Calculated properties

hydroxylated m-ZrO₂(1̄11) with 4.5 bridging OH/nm², reaction O-H* + HfCpCl3 → O-HfCl3* + CpH (HfCpCl3 = trichloro(cyclopentadienyl)hafnium), lateral cell area: 1.33 nm² by r2SCAN+rVV10 -> H-C distance at the transition state (a bond that the reaction forms) 1.30 Å, Hf-O distance at the transition state (a bond that the reaction forms) 1.96 Å, O-H distance at the transition state (a bond that the reaction breaks) 1.36 Å, Hf-C distance at the transition state (a bond that the reaction breaks, shortest of 5) 2.62 Å, Hf-C distance at the transition state (a bond that the reaction breaks, longest of 5) 3.51 Å, lower bound on the transition state's imaginary frequency 908 cm-1
α-cristobalite SiO₂(101) at a surface fluorine density of 4.9 nm⁻², ligand transfer F* + GeCl4 → Cl* + GeFCl3, which hands Cl to a top Si atom (originally bonded to 3 O and 1 F), lateral cell area of 1.63 nm² by r2SCAN+rVV10 (remark: this method missed its lab check on barriers) -> activation barrier (from the adsorbed state) 2.06 eV, transition-state energy (relative to the separated reactants) 1.68 eV, reverse barrier (from the adsorbed products) 1.36 eV, overall barrier (largest rise from any state to a later one, desorption included) 2.06 eV
NiCuSb2 [P-3m1], (10-11) top surface, current in that plane and perpendicular to [-12-10], single crystal with fully diffuse surfaces by r2SCAN + a Boltzmann size-effect model (remark: not checked against measurements; its bulk resistivity comes from a calculation that missed its lab check) -> square-wire resistivity at 295 K (5 nm wide) 44.2 μΩ cm, square-wire resistivity at 295 K (10 nm wide) 27.7 μΩ cm, square-wire resistivity at 295 K (20 nm wide) 19.3 μΩ cm
amorphous gallium zinc oxide with an atomic Ga:Zn ratio of 1:5, Zn atom (neighbours O at 1.92, 1.98, 2.01, 2.22 and 2.41 Å; nearest metal Ga at 2.93 Å; 2.65 Å from the defect) at interstitial H (charge 0; as H on metal; nearest metals Zn at 1.8 Å, Zn at 1.8 Å, Zn at 2.7 Å, Zn at 2.9 Å and Zn at 2.9 Å) by LAK on r2SCAN geometries (remark: a learned potential made the glass; the isotropic part lacks core polarization; this form is never the stable one in HSE06) -> isotropic ⁶⁷Zn hyperfine coupling -9.1 MHz, principal ⁶⁷Zn hyperfine value (smallest in size) -8.9 MHz, principal ⁶⁷Zn hyperfine value (middle in size) -9.2 MHz, principal ⁶⁷Zn hyperfine value (largest in size) -9.3 MHz
Co(CH₂CHCH₂)(CO)₃ on Co(0001) by RPBE//rev-vdW-DF2 (remark: the same calculation in rev-vdW-DF2 missed its lab check) -> adsorption energy (negative if bound) -0.18 eV, formation energy (against Co(s), CH4(g), H2O(g) and H2(g)) 9.44 eV
Cl-covered Si0.75Ge0.25(001)-2×1, strained to the lattice of Si (−1.0%), reaction SiH4(g) + Cl* → H* + SiH3Cl(g) (exchange with a surface group; the two bonds swap partners) at a surface Si atom, 2.36 nm² cell by ωB97M-V//r2SCAN+rVV10 (remark: not checked against measurements; includes a rearrangement after desorption; one random arrangement of the alloy) -> desorption energy of the gaseous product 0.11 eV
amorphous HfN, melt-quenched by LDA on PBEsol geometries (remark: a learned potential made the glass) -> density of states at the Fermi level 0.31 states/(eV atom), energy above the Fm-3m crystal 0.534 eV/atom
the Σ3 (110)/(114)[1-10] asymmetric tilt grain boundary in CsCl-type RhAl by DFT-PBEsol (remark: not checked against measurements) -> grain boundary energy 1.425 J/m²